First-principles data

Task: estimate the PBEsol ΔSCF on r2SCAN+rVV10 geometries result for an F atom (in F3Si; bonded to Si, and to Ru of the surface) of reacted SiF4 (split into F3Si (on Ru) and F (on Al and Ru)) on pristine RuAl (110) facet (θ = 1.00 nm⁻²) (remark: its lab check passed, but had no case like this; other products may be lower).
Answer: binding energy E_b of the fluorine 1s level with respect to the Fermi energy after calibration to one experimental line 685.22 eV

Q: What does RPBE ΔSCF on r2SCAN+rVV10 geometries give for an F atom (bonded to B, and to Mo of the surface; one of 3 alike) of intact adsorbed BF3 on Mo(110) (clean surface) (θ = 0.89 nm⁻²) (remark: its lab check passed, but had no case like this)?
A: The binding energy E_b of the fluorine 1s level with respect to the Fermi energy after calibration to one experimental line is 686.04 eV.

Q: What does HSE06 ΔSCF on r2SCAN+rVV10 geometries give for an F atom (in C4F4; bonded to C; F-C 1.35 Å; one of 2 alike) of reacted hexafluorobutadiene (split into C4F4 (on O and Zr) and 2 × F (on Zr)) on bare monoclinic ZrO2(-111) (coverage 0.75 per nm²) (remark: its lab check passed, but had no case like this; other products may be lower)?
A: The fluorine 1s ionisation energy referred to the adsorbate-free surface's vacuum level after calibration against a single measured line is 692.12 eV.

Task: estimate the PBEsol ΔSCF on r2SCAN+rVV10 geometries result for an F atom (in C2H6FSi; bonded to Si, and to Al of the surface) of reacted SiMe3F (split into C2H6FSi (on Al and O) and CH3 (on Al)) on bare alpha-Al2O3 (0001) (θ = 0.73 nm⁻²) (remark: its lab check passed, but had no case like this; other products may be lower).
Answer: fluorine 1s ionisation energy referred to the adsorbate-free surface's vacuum level after calibration against a single measured line 692.68 eV

Q: What does PBEsol ΔSCF on r2SCAN+rVV10 geometries give for an F atom (in F3Si; bonded to Si) of reacted SiF4 (split into F3Si (on W) and F (on W)) on W(110) (clean surface) (θ = 0.88 nm⁻²) (remark: its lab check passed, but had no case like this; other products may be lower)?
A: The binding energy E_b of the fluorine 1s level with respect to the Fermi energy after calibration to one experimental line is 685.83 eV.

Q: What does HSE06 ΔSCF on r2SCAN+rVV10 geometries give for an F atom (bonded to 2 Zn of the surface) of reacted F2 (split into F (on Ga and Zn) and F (on Zn)) on clean surface of InGaZnO4 in the amorphous phase (θ = 0.86 nm⁻²) (remark: its lab check passed, but had no case like this; one small patch, and a learned potential made the glass; other products may be lower)?
A: The fluorine 1s ionisation energy referred to the adsorbate-free surface's vacuum level after calibration against a single measured line is 690.13 eV.

Q: What does PBEsol ΔSCF on r2SCAN+rVV10 geometries give for an F atom (bonded to C; F-C 1.35 Å; one of 2 alike) of intact adsorbed hexafluorobutadiene on Cu(111) (clean surface) (θ = 1.14 nm⁻²) (remark: its lab check passed, but had no case like this)?
A: The binding energy E_b of the fluorine 1s level with respect to the Fermi energy after calibration to one experimental line is 686.61 eV.

Q: What does r2SCAN ΔSCF on r2SCAN+rVV10 geometries give for an F atom (bonded to P of the surface) of reacted XeF2 (split into Xe (with no bond to the surface), F (on P) and F (on In)) on bare InP(110) (coverage 0.68 per nm²) (remark: its lab check passed, but had no case like this; other products may be lower)?
A: The fluorine 1s ionisation energy referred to the adsorbate-free surface's vacuum level after calibration against a single measured line is 690.80 eV.

Q: What does PBEsol ΔSCF on r2SCAN+rVV10 geometries give for a surface F atom (bonded to Si; level with the surface's top heavy atom; one of 4 alike) of SiO2(101) (α-cristobalite, 4.9 F nm⁻²) (remark: its lab check passed, but had no case like this)?
A: The E_B(F 1s) (E_vac = 0, calibrated to one experimental line) is 693.26 eV.

Task: estimate the RPBE ΔSCF on r2SCAN+rVV10 geometries result for an F atom (bonded to W, and to Ti of the surface; F-W 2.12 Å, F-surface Ti 2.05 Å; one of 2 alike) of intact adsorbed WF6 on bare C54-TiSi2(001) (coverage 0.64 per nm²) (remark: its lab check passed, but had no case like this; the thin slab distorts; the surface is metastable, as it has a lower form; at best metastable, as a reacted form is lower).
Answer: binding energy E_b of the fluorine 1s level with respect to the Fermi energy after calibration to one experimental line 683.98 eV

Q: What does r2SCAN ΔSCF on r2SCAN+rVV10 geometries give for an F atom (in CF2; bonded to C; one of 2 alike) of reacted CF3 (split into CF2 (on Co and Si) and F (on Si)) on clean CoSi2(111) with the surface stacking sequence Si/Co/Si (θ = 0.91 nm⁻²) (remark: its lab check passed, but had no case like this; other products may be lower)?
A: The binding energy E_b of the fluorine 1s level with respect to the Fermi energy after calibration to one experimental line is 685.55 eV.

Task: estimate the r2SCAN ΔSCF on r2SCAN+rVV10 geometries result for a surface F atom (bonded to 2 Ga; 0.2 Å below the surface's top heavy atom; one of 4 alike) of fluorinated β-Ga2O3(010), with 2.9 terminal F and 8.7 bridging F per nm² (remark: its lab check passed, but had no case like this; the surface is metastable, as it has a lower form).
Answer: E_B(F 1s) (E_vac = 0, calibrated to one experimental line) 692.26 eV

Task: estimate the r2SCAN ΔSCF on r2SCAN+rVV10 geometries result for an F atom (bonded to Si of the surface; 1.4 Å below the adsorbate-free surface's top heavy atom) of reacted XeF2 (split into Xe (with no bond to the surface) and 2 × F (on Si)) on chlorine-passivated Si(100)-2×1 surface with a single Cl on every dimer atom (θ = 0.85 nm⁻²) (remark: its lab check passed, but had no case like this; other products may be lower).
Answer: fluorine 1s ionisation energy referred to the adsorbate-free surface's vacuum level after calibration against a single measured line 691.60 eV

Q: What does r2SCAN ΔSCF on r2SCAN+rVV10 geometries give for a surface F atom (bonded to Al, and to Si of the adsorbate; level with the adsorbate-free surface's top heavy atom) beside reacted SiCl4 (split into Cl3Si (on F) and Cl (on Al)) on AlN(0001), with three F for every four top Al atoms (coverage 1.00 per nm²) (remark: its lab check passed, but had no case like this; the slab has an unscreened polarization field; the slab's own field lowers the top's lines by roughly 0.55 eV against the substrate's; other products may be lower)?
A: The fluorine 1s ionisation energy referred to the adsorbate-free surface's vacuum level after calibration against a single measured line is 694.94 eV.

Q: What does r2SCAN ΔSCF on r2SCAN+rVV10 geometries give for an F atom (bonded to Ru of the surface) of reacted NF3 (split into FN (on Ru) and 2 × F (on Ru)) on O-precovered Ru(0001) (0.25 ML, hcp sites, 2×2) (θ = 0.99 nm⁻²) (remark: its lab check passed, but had no case like this; other products may be lower)?
A: The binding energy E_b of the fluorine 1s level with respect to the Fermi energy after calibration to one experimental line is 681.93 eV.

Task: estimate the r2SCAN ΔSCF on r2SCAN+rVV10 geometries result for an F atom (bonded to Ti) of intact adsorbed TiF4 on Rh(111) (clean surface) (θ = 1.01 nm⁻²) (remark: its lab check passed, but had no case like this).
Answer: binding energy E_b of the fluorine 1s level with respect to the Fermi energy after calibration to one experimental line 683.79 eV

Q: What does PBEsol ΔSCF on r2SCAN+rVV10 geometries give for a surface F atom (bonded to 3 La; 0.2 Å below the surface's top heavy atom; one of 10 alike) of fluorinated hexagonal La2O3(0001), with 15.0 F per nm² (remark: its lab check passed, but had no case like this; one of several forms of this termination; the surface is metastable, as it has a lower form; a little less sure, as it converged slowly)?
A: The E_B(F 1s) (E_vac = 0, calibrated to one experimental line) is 690.04 eV.

Q: What does PBEsol ΔSCF on r2SCAN+rVV10 geometries give for an F atom (in F4H3MoN2; bonded to Mo; accepting 2 H bonds from N; one of 3 alike) of the adsorbed product of the step N-MoF5* + N2H4 → N-MoF4(NHNH2)* + HF (earlier: MoF6 binds at N-H and loses F as HF) on β-Si3N4(0001) with 6.0 NH2 and 6.0 NH per nm² (coverage 0.67 per nm²) (remark: its lab check passed, but had no case like this; the product may have lower forms)?
A: The fluorine 1s ionisation energy referred to the adsorbate-free surface's vacuum level after calibration against a single measured line is 687.40 eV.

Q: What does r2SCAN ΔSCF on r2SCAN+rVV10 geometries give for an F atom (in FN; bonded to N) of reacted NF3 (split into FN (on O) and 2 × F (on Hf)) on hydroxylated m-HfO2(-111) slab with 2.3 singly coordinated and 2.3 bridge-bonded OH groups per nm² of surface (θ = 0.76 nm⁻²) (remark: its lab check passed, but had no case like this; other products may be lower; less sure, as electrons probably drifted into a level that the hole pulls down)?
A: The fluorine 1s ionisation energy referred to the adsorbate-free surface's vacuum level after calibration against a single measured line is 690.72 eV.

Q: What does PBEsol ΔSCF on r2SCAN+rVV10 geometries give for an F atom (bonded to Ta; F-Ta 1.88 Å; one of 2 alike) of gaseous tantalum pentafluoride (TaF5) (molecule in isolation) (remark: its lab check passed, but lacked some of these elements)?
A: The E_B(F 1s) (E_vac = 0, calibrated to one experimental line) is 692.55 eV and the chemical shift ΔE_b of the fluorine 1s binding energy relative to fluorine bonded to hydrogen in HF vapour is -1.76 eV.

Task: estimate the r2SCAN ΔSCF on HSE06 geometries result for an added F atom (bonded to 1 Si at 1.63 Å and 1 Hf at 2.33 Å with an angle of 125°; 0.1 Å into the amorphous HfO2 from the interface) at an O vacancy with added F (charge +1; 0.1 Å into the amorphous HfO2 from the interface) in a stack of a-HfO2/a-SiO2 stack (remark: atoms' shifts narrowly missed their lab check; one small model of the interface).
Answer: F 1s binding energy relative to the valence band maximum of amorphous HfO2, calibrated to one measured peak 686.12 eV

Q: What does PBEsol ΔSCF on r2SCAN+rVV10 geometries give for an F atom (bonded to Si of the surface) of reacted hexafluorobutadiene (split into C4F5 (on Ni and Si) and F (on Si)) on clean NiSi(010) (Pnma setting, b the shortest axis) (θ = 0.89 nm⁻²) (remark: its lab check passed, but had no case like this; the thin slab distorts; the surface is metastable, as it has a lower form; other products may be lower)?
A: The binding energy E_b of the fluorine 1s level with respect to the Fermi energy after calibration to one experimental line is 684.99 eV.

Task: estimate the HSE06 ΔSCF result for an added F atom (bonded to 1 Ga at 1.90 Å and 1 In at 2.19 Å with an angle of 115°; 1.3 Å into the amorphous InGaZnO4 from the interface) at an O vacancy with added F (charge +1; 1.3 Å into the amorphous InGaZnO4 from the interface) in a stack of a-SiO2/a-InGaZnO4 stack (remark: atoms' shifts narrowly missed their lab check; one small model of the interface; includes a wider rearrangement of the stack).
Answer: F 1s binding energy relative to the valence band maximum of amorphous InGaZnO4, calibrated to one measured peak 682.85 eV

Task: estimate the RPBE ΔSCF on r2SCAN+rVV10 geometries result for an F atom (bonded to Mo, and to Ti of the surface; one of 4 alike) of intact adsorbed MoF6 on pristine TiN (100) facet (θ = 0.86 nm⁻²) (remark: its lab check passed, but had no case like this).
Answer: binding energy E_b of the fluorine 1s level with respect to the Fermi energy after calibration to one experimental line 684.37 eV

Q: What does r2SCAN ΔSCF on r2SCAN+rVV10 geometries give for an F atom (bonded to Ta; one of 3 alike) of intact adsorbed TaF5 on bare NiAl(110) (coverage 1.08 per nm²) (remark: its lab check passed, but had no case like this)?
A: The binding energy E_b of the fluorine 1s level with respect to the Fermi energy after calibration to one experimental line is 684.89 eV.